beta-NaS [P63/mmc], (11-20) surface, 11.1 Å film by PW91 → electron affinity 2.87 eV